Simulation summary

| Compound | Space group | Case | Functional | Result |
|---|---|---|---|---|
| Ta35MoN18 | Cm | - | DFT-r2SCAN | mean atomic volume 13.2 Å³ per atom |
| trigonal Ga₂AlSe₃ | P3̄1m, no. 162 | - | r²SCAN+rVV10 | compression modulus 31 GPa |
| cubic AgIn₅Se₄S₄ | F4̄3m, no. 216 | - | r²SCAN+rVV10 | net magnetization 0.00 μB/atom |
| orthorhombic LaTi₃NbN₅ | Cmc2₁, no. 36 | (001) surface | DFT-r2SCAN | γ_surf 1.81 J/m2 |
| KNa2BiO4 | C2/m | (110) surface | band alignment in G0W0 (on r²SCAN's bands) | E_vac − E_VBM at the G0W0 level 5.71 eV; G0W0 electron affinity 2.61 eV; E_CBM − E(H⁺/H₂) at pH 7 (G0W0, vacuum energy scale) 1.41 eV; G0W0 driving force for oxygen evolution at pH 7 0.46 eV; lesser of the water reduction and oxidation margins at pH 7 from G_0W_0 band edges of the most stable face 0.46 eV |
| orthorhombic TlAg₃₁S₁₆ | Imm2, no. 44 | - | r²SCANh | net magnetization 0.00 μB/atom |
| hexagonal Mg₄W₃Mo₂N₁₀H₂ | P6₃/mmc, no. 194 | - | r²SCAN+rVV10 | elastic shear modulus 145 GPa; modulus of elasticity 343 GPa |
| L21 Ni₂HfGa | - | (111) surface, spin polarization neglected | DFT-r2SCAN | work function Φ 4.87 eV |